Calculated properties

amorphous In-Zn oxide (In:Zn = 2:1), O atom (bonded to 3 In and 1 Zn at 1.99 to 2.23 Å), defect-free, quenched sample 8
functional: r2SCAN with semicore states
remark: such values missed their lab check; a learned potential made the glass; the sign means little, as η is near 1
¹⁷O NMR quadrupolar coupling parameter C_Q: -2.52 MHz

Nb (Im-3m, cubic), interstitial fluorine (Fᵢ) diffusion, F₂ pressure of 1 bar, dilute limit assumed, compound phases excluded
functional: RPBE + harmonic transition-state theory on rescaled r2SCAN geometries and vibrations
remark: not checked against measurements; beyond the dilute limit, so only a formal value
log₁₀ of the permeability Φ (atoms m⁻¹ s⁻¹) at 100 °C: 30.2
log₁₀ of the permeability Φ (atoms m⁻¹ s⁻¹) at 400 °C: 24.7
log₁₀ of the permeability Φ (atoms m⁻¹ s⁻¹) at 800 °C: 22.3

α-cristobalite SiO₂(101) slab with 4.9 single Si–OH groups per square nanometer of surface, reaction O-Y(C5H5)2* + H2O → O-Y(C5H5)(OH)* + CpH (co-reactant's ligand exchange; following O-H* + YCp3 → O-Y(C5H5)2* + CpH; the grafted Y is bonded to one O and one OH of the surface), 1.63 nm² supercell
functional: HSE06-D3(BJ)//r2SCAN+rVV10 with a ωB97M-V cluster correction
remark: r2SCAN+rVV10 missed its lab check on barriers; the path ends above the lowest product, and the step's own rise may be far lower
overall energy barrier including desorption (largest rise from any state to a subsequent one): 1.86 eV

Ni(CO)₄ on Al/Ni-terminated NiAl(110) with 4.3 preadsorbed C₂H₅ per nm², surface cell area 0.94 nm²
functional: rev-vdW-DF2
remark: the layer rearranges into a higher form than its reference, and a lower one may exist
net Bader charge of the adsorbate: -0.94 e
adsorption-induced work function change: -0.10 eV

Si vacancy near the interface of a SiO₂ layer on 4H-SiC(1-100), distance to interface 2: 2.1 Å, within 4H-SiC, site coordination: 4 C
functional: HSE
remark: one site in one model; one charge is only metastable; the defect moves or rebonds away from this site; includes a wider rearrangement of the stack; this method missed its lab check; includes rebonding
vertical transition level for charge -1 to 0 above the VBM of 4H-SiC: 1.12 eV
lattice relaxation energy following the vertical -1 → 0 transition: 2.20 eV
ΔQ (0/-1): 15.7 amu^½ Å

amorphous In-Zn oxide (In:Zn = 5:1), O atom (of a hydroxyl; neighbours Zn at 2.02 Å (which has 4 O), In at 2.19 Å (5 O), In at 2.35 Å (6 O); H at 0.988 Å; 0.99 Å from the defect) at two interstitial H from a split H2 (charge 0; as one H on metal and a hydroxyl; the metals nearest to either H are In at 1.8 Å, Zn at 2.3 Å, In at 2.6 Å, In at 2.8 Å and In at 3.2 Å)
functional: HSE06 ΔSCF on r2SCAN geometries
remark: a learned potential made the glass
core-electron binding energy shift ΔCEBE of O 1s from the O mean in the defect-free film: 1.08 eV

hexagonal 2H-MoSe₂ (P63/mmc) with Se sites 1.56% occupied by Cl (5.0×10²⁰ dopants/cm³), bulk, supercell with neutral dopants, fixed undoped r2SCAN+rVV10 lattice, Wyckoff site symmetry 3m, spin-orbit coupling omitted
functional: LAK on r2SCAN+rVV10 geometries
remark: the same calculation in HSE06 missed its lab check; another form is close in energy, and other methods may prefer it
theoretical bandgap shift of the undoped host with the same number of added electrons and a uniform compensating background: 0.001 eV

gas-phase adduct of IrH(PF₃)₃ with CH₃OH preceding oxidative addition to form IrH₂(CH₃O)(PF₃)₃, in the singlet electronic state
functional: PBE0-D3(BJ)//ωB97X-D3(BJ)
remark: not checked against measurements; strong spin-orbit coupling is left out
enthalpy at 298 K with respect to the infinitely separated reactants: -34.2 kJ mol⁻¹

zircon-type ZrSiO₄, defect pair of an oxygen vacancy and carbon at the oxygen position, in the lowest-energy configuration along its migration path
functional: GGA-PBEsol
remark: not checked against measurements
relaxation volume (charge state -2, electron reservoir at the VBM): 5.3 Å³
relaxation volume for q = -2, E_F at the CBM: -3.0 Å³

RhAl (Pm-3m, cubic), calcium at the aluminum position, Δμ_i ≤ 0 and vacancy E_f ≥ 0 as the only bounds on the rich limits, no limits from other compounds
functional: RPBE on r2SCAN geometries
remark: not checked against measurements
solution energy of Ca under Rh-rich conditions, relative to bulk Ca: 0.20 eV
solution energy of Ca under Al-rich conditions, relative to bulk Ca: 1.78 eV

clean (100) face of silicon with p(2×2)-ordered buckled dimers, band of the C-C stretch of CH bonded to two C and Hf (mixed with the bend of CH bonded to two C and Hf; the higher in wavenumber of 2 such; 2 modes per cell) at the reacting site after the step HfCp(NMe2)3 → Hf(C5H5)(NMe2)2* + NMe2*, cell area 1.2 nm²
functional: r2SCAN+rVV10
remark: the product may have lower forms
min. harmonic freq. in the band: 1383 1/cm
maximum harmonic wavenumber among the band's modes: 1391 1/cm

amorphous In-Ga-Zn oxide (In:Ga:Zn = 1:1:4), In atom (bonded to 5 O; to 6 O without the defect; 2.45 Å from the defect) at an O vacancy holding one H (charge -1; as H on metal; the missing O was bonded to 1 In and 3 Zn; nearest metals Zn at 1.7 Å, Zn at 1.9 Å, Zn at 2.0 Å, In at 2.4 Å and Zn at 3.6 Å)
functional: HSE06 on r2SCAN geometries
remark: such values missed their lab check, which had only other elements; a learned potential made the glass; it may ionize in a larger cell; metals trap two of the electrons, and in HSE06 such forms are almost never as stable as charge +1; includes a lasting rearrangement of the glass
¹¹⁵In quadrupolar coupling constant C_Q: -247 MHz

the reaction Ru(C2H5)Cp(CO)2* → Ru(C2H5)(CO)2* + (Cp)* on Ru(10-15) precovered with 1.8 (Cp) per nm², 1.69 nm² cell
functional: rev-vdW-DF2
remark: the barrier may be far too high, as the path may not begin at the reactant's lowest pose; DFT didn't follow the whole path
d_TS(Ru-C), breaking bond: 2.21 angstrom
rigid-slab imaginary frequency at the first-order saddle point, given as a positive number: 68 1/cm
net atomic Bader charges summed over the adsorbate in the transition state: -1.19 e
ZPE correction to E_a,fwd: -0.09 eV

wurtzite GaN (P63mc), O on N's site next to S on N's site, net spin 1 μB at charge +1 and 0 μB at charge 0
functional: HSE
remark: one charge is never the lowest (negative U); the pair isn't bound at some charges
charge-state transition level (+/0) referenced to the VBM: 2.92 eV
charge-state transition level (+/0) under the CBM: 0.29 eV

aqueous H₃PO₄ etching step breaking the Hf-N bond of Hf(NH₂)₃-NHHf(NH₂)₃ (cluster model of nitrogen-rich hafnium nitride), extra explicit waters: 3, etchant: 1 M, path: new group binds to the metal first
functional: ωB97M-V/C-PCM//B3LYP-D4
remark: this method missed its lab check; the metal has fewer neighbors than in many solids, so may react far more easily than its film; the metal may hold too few waters; ωB97M-V's barriers on metals are below measured ones; forms with a further bridge, which can be much lower, were left out
effective activation Gibbs energy at 25 °C (maximum rise above the lowest preceding minimum, reactants and off-path minima included): 81.6 kJ mol⁻¹
log10 k (Eyring, per bond, k in s⁻¹, 25 °C, 1 M etchant): -1.5

reactant complex of the gas-phase protolysis Co(tmeda)Cl2 + (CH3)2NNH2 → Co(CH3N(CH3)NH)(tmeda)Cl + HCl, quartet; tmeda: tetramethylethylenediamine
functional: PBE0-D3(BJ)//ωB97X-D3(BJ)
remark: not checked against measurements
enthalpy at 298 K with respect to the infinitely separated reactants: -62.0 kJ mol⁻¹

Si₃N₄/Si(001) interface, added F atom (bonded to 1 Si at 1.62 Å; 0.2 Å into the Si from the interface) at an N vacancy with added 2 F (charge 0; spin moment 1 μB; at the interface) in a stack
functional: PBEsol ΔSCF on HSE06 geometries
remark: atoms' shifts narrowly missed their lab check; one small model of the interface; the mean of any spin-split line
F 1s peak position in binding energy (zero at the Si VBM, one-point experimental calibration): 685.30 eV

HBr-covered rutile TiO₂(110) (3.5 HBr/nm², initially bare), reaction HBr(g) → HBr(surface, split or whole), 1.15 nm² surface cell
functional: HSE06//r2SCAN+rVV10
remark: not checked against measurements; a rebuilt layer, which a real surface needn't reach; sensitive to the slab's thickness
average reaction energy from 2.6 per nm² to this coverage: -0.79 eV

an extra Rh atom in amorphous SnO2, charge +3, mean over cells
functional: r2SCAN+rVV10 on r2SCAN geometries
remark: not checked against measurements; a learned potential made the glass; charge or spin leaves the guest in some cells
barrier to diffuse 10 Å from its lowest-energy site: 4.27 eV

I(ads) on NiSi(111) with Ni/Si termination and 6.9 Cl(ads) per nm² already present, surface cell area 1.16 nm²
functional: RPBE//rev-vdW-DF2
remark: the same calculation in rev-vdW-DF2 missed its lab check on clean surfaces
E_ads (negative if bound): -1.35 eV
coverage-induced change in adsorption energy from the clean surface (positive if weaker): 0.98 eV

wurtzite AlN co-doped with Be (4.17% of cation sites) and Sn (4.17% of cation sites), cell relaxed to zero stress, single Al₄₄Be₂Sn₂N₄₈ SQS, all units switched together via the layered hexagonal phase
functional: HSE06 on r2SCAN+rVV10 geometries
remark: not checked against measurements
polarization switching barrier: 244.4 meV per formula unit

HfZrO4 (Pc), Sc on Hf's site next to Ta on Hf's site, polar orthorhombic phase, Hf and Zr in alternate (001) planes, charge 0, atom: Sc with 7 O at 2.06 to 2.42 Å, part of the defect
functional: PBEsol ΔSCF on r2SCAN geometries
remark: such values missed their lab check, which had only other elements
Sc 2p core-level binding energy shift relative to substitutional Sc on the Hf site in charge state -1: 0.15 eV

In-N bond oxidation in an aqueous medium with Br₂ as the oxidizing agent (InN represented by an InCl₂(H₂O)-NH₂ cluster), 3 more waters included explicitly, 1 mol dm⁻³ etchant, oxidation proceeds stepwise
functional: ωB97M-V/SMD//B3LYP-D4
remark: this method missed its lab check; rough, as its top isn't a saddle; the metal has fewer neighbors than in many solids, so may react far more easily than its film; the metal may hold too few waters; ωB97M-V's barriers on metals are below measured ones
gas-phase electronic contribution to the activation free energy at 25 °C: -79.9 kJ mol⁻¹
continuum solvation contribution to the Gibbs energy of activation at 25 °C: 86.9 kJ mol⁻¹
zero-point energy contribution to the Gibbs free energy of activation at 25 °C: 3.2 kJ mol⁻¹
finite-temperature enthalpy correction to the Gibbs free energy barrier (without ZPVE) at 25 °C: -2.2 kJ mol⁻¹
activation entropy term −TΔS‡ at 25 °C: 61.8 kJ mol⁻¹

bare Al(111), surface Al atom (bonded to 6 Al, and to Cl and Ta of the adsorbate; 0.3 Å above the adsorbate-free surface's top heavy atom) beside the adsorbed product of the step TaCl5 → TaCl4* + Cl*, coverage 0.91 per nm²
functional: RPBE ΔSCF on r2SCAN+rVV10 geometries
remark: its lab check passed, but had no case like this; the product may have lower forms
Al 2p3/2 core-level binding energy (CLBE, Fermi-level reference, aligned to one measured peak): 73.18 eV
Al 2p3/2 CLS relative to the substrate component: 0.54 eV